Q: What does r²SCAN with HSE06 band edges give for P incorporated on the F sublattice in CaF2 (calcium fluoride) [Fm-3m, No. 225] (remark: such peaks were too low in GaN)?
A: The free-to-bound emission peak (radiative electron capture, initial q = +2) is 1.94 eV.

Q: What does r²SCAN with HSE06 band edges give for Cu incorporated on the Ga sublattice in alpha-gallium nitride (remark: such peaks were too low in GaN; this method missed its lab check on levels)?
A: The free-to-bound emission peak (radiative electron capture, initial q = 0) is 1.34 eV.

Q: What does r²SCAN with HSE06 band edges give for Cl incorporated on the N sublattice in GaAl7N8 [Cm, No. 8] (an ordered alloy, on the 4b site with 3 Al + 1 Ga neighbours at a mean 1.90 Å) (remark: such peaks were too low in GaN)?
A: The luminescence peak if a centre of charge +1 captures a hole radiatively is 2.95 eV.

Q: What does r²SCAN with HSE06 band edges give for C on Si's site in beta-Si3N4 [P63/m] (remark: a charge may not be stable; such peaks were too low in GaN)?
A: The luminescence peak if a centre of charge -1 captures a hole radiatively is 2.80 eV.

Q: What does r²SCAN+rVV10 with HSE06 band edges give for Ge incorporated on the S sublattice in tungstenite (tungsten disulfide) [P6_3/mmc, No. 194] (remark: such peaks were too low in GaN)?
A: The luminescence peak if a centre of charge -2 captures a hole radiatively is 0.93 eV.

Task: estimate the r²SCAN with HSE06 band edges result for Sb incorporated on the Pb sublattice in Pb2ZrTiO6 (PZT 50/50) [R3m, No. 160] (on the 3a site with 9 O neighbours at a mean 2.77 Å) (remark: such peaks were too low in GaN; this method missed its lab check on levels).
Answer: free-to-bound emission peak (radiative electron capture, initial q = +3) 1.00 eV

Q: What does r²SCAN with HSE06 band edges give for Rh incorporated on the Hf sublattice in monoclinic hafnium oxide [P2_1/c, No. 14] (remark: such peaks were too low in GaN)?
A: The free-to-bound emission peak (radiative electron capture, initial q = 0) is 2.93 eV.

Q: What does r²SCAN with HSE06 band edges give for Cr incorporated on the Ga sublattice in alpha-gallium oxide (remark: such peaks were too low in GaN; this method missed its lab check on levels)?
A: The free-to-bound emission peak (radiative electron capture, initial q = +1) is 1.79 eV.

Q: What does r²SCAN with HSE06 band edges give for Mo incorporated on the Ti sublattice in tetragonal lead titanate (remark: such peaks were too low in GaN)?
A: The luminescence peak if a centre of charge +1 captures a hole radiatively is 0.92 eV.

Q: What does r²SCAN with HSE06 band edges give for Ru incorporated on the Y sublattice in trigonal yttrium oxyfluoride (remark: such peaks were too low in GaN)?
A: The luminescence peak if a centre of charge -1 captures a hole radiatively is 2.53 eV.

Task: estimate the r²SCAN with HSE06 band edges result for interstitial Co in monoclinic ZrO2 [P21/c] (remark: a lower state may be missing; such peaks were too low in GaN).
Answer: luminescence peak if a centre of charge +1 captures a hole radiatively 1.97 eV

Q: What does r²SCAN with HSE06 band edges give for H incorporated on the As sublattice in CuAu-I GaAlAs2 (an ordered alloy) (remark: such peaks were too low in GaN)?
A: The free-to-bound emission peak (radiative electron capture, initial q = +2) is 0.67 eV.

Task: estimate the r²SCAN with HSE06 band edges result for substitutional Y in C (carbon) [Fd-3m, No. 227] (remark: not converged with the cell's size; such peaks were too low in GaN; this method missed its lab check on levels).
Answer: free-to-bound emission peak (radiative electron capture, initial q = 0) 2.48 eV

Task: estimate the r²SCAN with HSE06 band edges result for Na incorporated on the Ge sublattice in GeSi3 [P-4m2, No. 115] (an ordered alloy) (remark: such peaks were too low in GaN; this method missed its lab check on levels).
Answer: free-to-bound emission peak (radiative electron capture, initial q = +1) 0.51 eV

Q: What does r²SCAN+rVV10 with HSE06 band edges give for Cu incorporated on the In sublattice in In3AlAs4 [P-43m, No. 215] (an ordered alloy) (remark: such peaks were too low in GaN; this method missed its lab check on levels)?
A: The luminescence peak if a centre of charge -2 captures a hole radiatively is 0.63 eV.

Task: estimate the r²SCAN with HSE06 band edges result for Mo incorporated on the Cu sublattice in cuprite (cuprous oxide) (remark: such peaks were too low in GaN).
Answer: luminescence peak if a centre of charge 0 captures a hole radiatively 0.76 eV

Q: What does r²SCAN with HSE06 band edges + a polaron self-interaction correction give for H incorporated on the O sublattice in B-tantalum pentoxide (on the 8f site with 2 Ta neighbours at a mean 1.92 Å) (remark: such peaks were too low in GaN; this method missed its lab check on levels)?
A: The luminescence peak if a centre of charge 0 captures a hole radiatively is 3.52 eV.

Task: estimate the r²SCAN+rVV10 with HSE06 band edges result for Mg incorporated on the Mo sublattice in 2H-molybdenum disulfide [P6_3/mmc, No. 194] (remark: such peaks were too low in GaN).
Answer: luminescence peak if a centre of charge -2 captures a hole radiatively 0.89 eV

Task: estimate the r²SCAN with HSE06 band edges result for Zr incorporated on the Hf sublattice in zircon-type hafnium silicate (remark: may be too deep; such peaks were too low in GaN).
Answer: luminescence peak if a centre of charge -1 captures a hole radiatively 5.80 eV

Task: estimate the r²SCAN+rVV10 with HSE06 band edges result for Ce on W's site in 2H-WSe2 [P63/mmc] (remark: such peaks were too low in GaN; not checked against measurements).
Answer: luminescence peak if a centre of charge -2 captures a hole radiatively 0.73 eV

Q: What does r²SCAN+rVV10 with HSE06 band edges give for Ru incorporated on the Ge sublattice in α-germanium telluride (remark: such peaks were too low in GaN; this method missed its lab check on levels)?
A: The free-to-bound emission peak (radiative electron capture, initial q = -2) is 0.37 eV.

Q: What does r²SCAN+rVV10 with HSE06 band edges give for Mo incorporated on the Cd sublattice in hexagonal cadmium selenide (remark: such peaks were too low in GaN)?
A: The luminescence peak if a centre of charge +1 captures a hole radiatively is 0.59 eV.

Q: What does r²SCAN with HSE06 band edges give for interstitial Cu in cubic Y2O3 [Ia-3] (remark: a lower state may be missing; the carriers may be the host's own; such peaks were too low in GaN)?
A: The free-to-bound emission peak (radiative electron capture, initial q = +2) is 2.71 eV.

Q: What does r²SCAN with HSE06 band edges + a polaron self-interaction correction give for Zn incorporated on the In sublattice in InAl7N8 [Cm, No. 8] (an ordered alloy) (remark: such peaks were too low in GaN; this method missed its lab check on levels)?
A: The free-to-bound emission peak (radiative electron capture, initial q = 0) is 2.79 eV.

Q: What does r²SCAN with HSE06 band edges + a polaron self-interaction correction give for the K interstitial in rutile titanium dioxide [P4_2/mnm, No. 136] (remark: a lower state may be missing; such peaks were too low in GaN)?
A: The luminescence peak if a centre of charge 0 captures a hole radiatively is 2.49 eV.

Task: estimate the r²SCAN with HSE06 band edges result for the Fe interstitial in diamond-cubic germanium (remark: an unsure finite-size correction; a lower state may be missing; such peaks were too low in GaN; this method missed its lab check on levels).
Answer: luminescence peak if a centre of charge 0 captures a hole radiatively 0.34 eV

Task: estimate the r²SCAN with HSE06 band edges + a polaron self-interaction correction result for Sr incorporated on the Ti sublattice in rhombohedral barium titanate (remark: such peaks were too low in GaN).
Answer: free-to-bound emission peak (radiative electron capture, initial q = -1) 2.07 eV

Task: estimate the r²SCAN with HSE06 band edges result for In incorporated on the Mg sublattice in magnesium aluminate spinel (remark: such peaks were too low in GaN; this method missed its lab check on levels).
Answer: luminescence peak if a centre of charge 0 captures a hole radiatively 4.79 eV

Q: What does r²SCAN with HSE06 band edges give for Ru incorporated on the Zn sublattice in zinc blende ZnSe [F-43m, No. 216] (remark: such peaks were too low in GaN)?
A: The free-to-bound emission peak (radiative electron capture, initial q = +1) is 1.01 eV.

Q: What does r²SCAN with HSE06 band edges give for Re incorporated on the La sublattice in hexagonal lanthanum oxide (remark: such peaks were too low in GaN)?
A: The luminescence peak if a centre of charge 0 captures a hole radiatively is 1.83 eV.

Q: What does r²SCAN with HSE06 band edges give for C incorporated on the Y sublattice in YAG (YAG) (remark: such peaks were too low in GaN; this method missed its lab check on levels)?
A: The luminescence peak if a centre of charge 0 captures a hole radiatively is 1.22 eV.

Task: estimate the r²SCAN with HSE06 band edges result for Ta incorporated on the Ga sublattice in zinc blende gallium arsenide [F-43m, No. 216] (remark: such peaks were too low in GaN).
Answer: free-to-bound emission peak (radiative electron capture, initial q = +1) 0.70 eV